Task: estimate the HSE06 hybrid DFT result for a neutral missing Cs atom in Cs2ZnS2 (Ibam) (30-atom supercell, elemental reference states) (remark: doubtful: it includes the strain energy of another functional's geometry).
Answer: defect formation enthalpy ΔHf 3.03 eV

Q: What does r2SCAN meta-GGA give for a neutral C vacancy (site 3 of 4) in Ta6MoC7 (C2/m) (42-atom cell, from the pure elements)?
A: The defect formation enthalpy ΔHf is 0.47 eV.

Task: estimate the DFT (PBEsol) result for a neutral lattice vacancy in Si-III (32-atom supercell, elemental reference states).
Answer: defect formation enthalpy ΔHf 1.74 eV
As measured, Si (Fd-3m) has a vacancy formation energy of 3.6 eV (EPR).

Task: estimate the r²SCAN+D3(BJ) result for a neutral La self-interstitial in LaAu4AgGa2 (R-3m) (32-atom supercell, elemental reference states) (remark: doubtful).
Answer: defect formation enthalpy ΔHf 1.43 eV

Task: estimate the r²SCAN+SOC result for a neutral Nb vacancy (next to 1 Ge and 13 Nb) in Nb8Ge (Fmmm) (36-atom cell, Ge-rich) (remark: doubtful: it includes the strain energy of another functional's geometry).
Answer: defect formation enthalpy ΔHf 2.76 eV

Q: What does DFT-LDA give for a neutral H interstitial in Hf3NbV8 (Cm) (36-atom cell, from the pure elements) (remark: doubtful: it includes the strain energy of another functional's geometry)?
A: The defect formation enthalpy ΔHf is -1.32 eV.

Task: estimate the r2SCAN meta-GGA result for a neutral Mg-on-Au antisite in MgSc2Au (P4/mmm) (32-atom cell, from the pure elements).
Answer: defect formation enthalpy ΔHf 1.85 eV

Q: What does HSE06+D3(BJ) give for a neutral missing Sn atom (site 2 of 2) in TaSn3S8 (P-3m1) (36-atom supercell, elemental reference states) (remark: doubtful: it includes the strain energy of another functional's geometry)?
A: The defect formation enthalpy ΔHf is 8.06 eV.

Q: What does DFT (PBEsol) give for a neutral F vacancy in Rb2OsO2F4 (C2/m) (36-atom cell, from the pure elements)?
A: The defect formation enthalpy ΔHf is 4.05 eV.

Task: estimate the r2SCAN meta-GGA result for a neutral missing S atom (next to 5 Sn and 1 Sr) in SrSnS2 (Pmn2_1) (32-atom supercell, elemental reference states).
Answer: defect formation enthalpy ΔHf 2.72 eV

Q: What does rVV10 give for a neutral Ga vacancy (site 1 of 3) in In5Ga3Se5S3 (P3m1) (48-atom cell, from the pure elements)?
A: The defect formation enthalpy ΔHf is 2.20 eV.

Q: What does HSE06 hybrid DFT give for a neutral Cu-on-Al antisite in CuZn2Al (I4/mmm) (36-atom supercell, elemental reference states) (remark: doubtful: it includes the strain energy of another functional's geometry)?
A: The defect formation enthalpy ΔHf is -0.47 eV.

Q: What does HSE06 hybrid DFT give for a neutral Ba vacancy (9-fold site) in Ba6Au2Al (Fmmm) (27-atom cell, from the pure elements) (remark: doubtful: it includes the strain energy of another functional's geometry)?
A: The defect formation enthalpy ΔHf is 0.94 eV.

Q: What does HSE06 hybrid DFT give for a neutral In vacancy (site 1 of 3) in Au4In5Sn3 (Fmm2) (24-atom cell, from the pure elements) (remark: doubtful: it includes the strain energy of another functional's geometry)?
A: The defect formation enthalpy ΔHf is 0.82 eV.

Q: What does r²SCAN-L give for a neutral missing Ti atom in MgTiGa2 (P4/mmm) (32-atom supercell, elemental reference states) (remark: doubtful: it includes the strain energy of another functional's geometry)?
A: The defect formation enthalpy ΔHf is 1.08 eV.

Task: estimate the PET-OMat-S (machine-learned potential) result for neutral N in an interstitial position in Fe6Co4PdNi (P2/m) (24-atom supercell, elemental reference states).
Answer: defect formation enthalpy ΔHf -0.04 eV

Task: estimate the PET-OMAD-S (machine-learned potential) result for a neutral Ta vacancy (site 1 of 2) in Ta3Nb5P8 (P1) (32-atom cell, from the pure elements).
Answer: defect formation enthalpy ΔHf 3.68 eV

Q: What does DFT (PBEsol) give for a neutral missing Al atom (site 5 of 5) in In2Al5P3Sb4 (Cm) (42-atom supercell, elemental reference states)?
A: The defect formation enthalpy ΔHf is 1.92 eV.

Task: estimate the PET-OMAD-S (machine-learned potential) result for a neutral Ga-on-Sn antisite in LaCu2GaSn (P4/nmm) (30-atom cell, from the pure elements).
Answer: defect formation enthalpy ΔHf 0.06 eV

Q: What does HSE06 hybrid DFT give for a neutral missing Se atom (next to 1 Cd and 3 Hg) in Cd6HgS5Se2 (R3m) (42-atom supercell, elemental reference states)?
A: The defect formation enthalpy ΔHf is 1.82 eV.

Q: What does MS0 give for a neutral missing Sc atom in Sc2AgGa2 (P4/mbm) (30-atom supercell, elemental reference states) (remark: doubtful: it includes the strain energy of another functional's geometry)?
A: The defect formation enthalpy ΔHf is 3.25 eV.

Q: What does optB88-vdW give for neutral H in an interstitial position in Y2Pt5Cu5 (Pmmm) (24-atom supercell, elemental reference states) (remark: doubtful: it includes the strain energy of another functional's geometry)?
A: The defect formation enthalpy ΔHf is 0.37 eV.

Q: What does PET-OMat-S (machine-learned potential) give for a neutral missing Ce atom (6-fold site) in CePt4B (P6/mmm) (36-atom supercell, elemental reference states)?
A: The defect formation enthalpy ΔHf is 4.76 eV.

Q: What does DFT (PBEsol) give for a neutral Cu-on-Au antisite (site 3 of 3) in Ca6Au5Cu (C2/m) (36-atom supercell, elemental reference states)?
A: The defect formation enthalpy ΔHf is 1.46 eV.

Q: What does r2SCAN meta-GGA give for a neutral missing Zr atom (site 3 of 4) in Zr7CN6 (C2/m) (42-atom supercell, elemental reference states)?
A: The defect formation enthalpy ΔHf is 2.87 eV.

Q: What does DFT (PBEsol) give for a neutral Mn vacancy in TiMnFe4 (F-43m) (24-atom cell, from the pure elements) (remark: doubtful)?
A: The defect formation enthalpy ΔHf is 2.80 eV.

Q: What does LAK give for a neutral missing Cd atom (site 3 of 3) in ordered Mg0.25Cd0.75Se (P3m1) (32-atom supercell, elemental reference states) (remark: doubtful: it includes the strain energy of another functional's geometry)?
A: The defect formation enthalpy ΔHf is 4.07 eV.

Q: What does MACE-MPA-0 (machine-learned potential) give for a neutral Mn-on-Ni antisite in Mn5FeNi4 (P4/m) (30-atom supercell, elemental reference states)?
A: The defect formation enthalpy ΔHf is 0.42 eV.

Q: What does DFT-LDA give for a neutral P-on-Ga antisite (site 2 of 5) in In3Ga5P7As (Cm) (32-atom supercell, elemental reference states) (remark: doubtful: it includes the strain energy of another functional's geometry)?
A: The defect formation enthalpy ΔHf is 2.07 eV.

Task: estimate the rVV10 result for a neutral missing Ge atom (site 1 of 2) in ordered Ge0.75Si0.25C (P-6m2) (32-atom supercell, elemental reference states) (remark: doubtful).
Answer: defect formation enthalpy ΔHf 6.53 eV

Q: What does DFT (PBEsol) give for a neutral missing Mo atom (site 3 of 3) in Nb6Mo5Mn (Immm) (24-atom supercell, elemental reference states)?
A: The defect formation enthalpy ΔHf is 2.75 eV.

Task: estimate the HSE06 hybrid DFT result for a neutral Mn-on-Y antisite in Y2CrMnO6 (P2_1/c) (40-atom supercell, elemental reference states) (remark: not the ground state; doubtful: it includes the strain energy of another functional's geometry).
Answer: defect formation enthalpy ΔHf 6.05 eV